formula; space group; case; theory; remark; result; expt.
VReSe4; P-6m2; -; r²SCAN+rVV10; -; "density of states within about 0.2 eV of the Fermi level 0.532 states/eV per atom; spin polarisation near the Fermi level 5.10 %; largest spin moment on one atom 0.842 μB"; -
bcc titanium; -; -; r²SCAN+rVV10; -; "density of states within about 0.2 eV of the Fermi level 1.257 states/eV per atom; mean Fermi velocity 3.461 10⁵ m/s; spin polarisation near the Fermi level 9.64 %; shear modulus (Hill average) 10.96 GPa; Young's modulus (Hill average) 31.75 GPa; elastic constant C11 140.1 GPa"; "shear modulus = 15.3 GPa (β (bcc), 1273 K, average computed from measured single-crystal constants); Ti (alpha, P63/mmc): Young's modulus = 105 GPa (polycrystal)"
WCoNi2; F-43m; at the lattice parameters of FeCoNi2; DFT (PBEsol); -; "density of states within about 0.2 eV of the Fermi level 1.025 states/eV per atom; mean Fermi velocity 2.147 10⁵ m/s; largest spin moment on one atom 0.000 μB"; -
selenium; Pm-3m; -; rev-vdW-DF2; -; "density of states within about 0.2 eV of the Fermi level 0.507 states/eV per atom; mean Fermi velocity 15.95 10⁵ m/s; energy relative to the P3221 structure 118.6 meV/atom"; -
AuSbPI; P3m1; -; SCAN; -; density of states within about 0.2 eV of the Fermi level 0.485 states/eV per atom; -
ordered FeS0.5Se0.5; P2_1/m; -; DFT (PBEsol); doubtful; density of states within about 0.2 eV of the Fermi level 0.491 states/eV per atom; -
HfTiTaN3; P3m1; -; DFT (PBE); -; density of states within about 0.2 eV of the Fermi level 0.392 states/eV per atom; -
WC-type vanadium nitride; -; uniaxial strain ∥ [1-100]: +3%, transverse dimensions constant; DFT-LDA; -; "density of states within about 0.2 eV of the Fermi level 0.177 states/eV per atom; energy relative to the unstrained cell 15.27 meV/atom; uniaxial stress, positive in tension 19.26 GPa"; -